DFT results

| compound | symmetry | system | method | remark | result |
|---|---|---|---|---|---|
| Ta3In2Se6 | R32 | - | DFT (LDA) | doubtful: it includes the strain energy of another functional's geometry | ΔEf -0.71 eV atom⁻¹ |
| La2Ni2AsP(11-20) surface | P-6m2, no. 187 | 6.1 Å thick film | DFT-r2SCAN | - | computed bandgap energy 0.22 eV |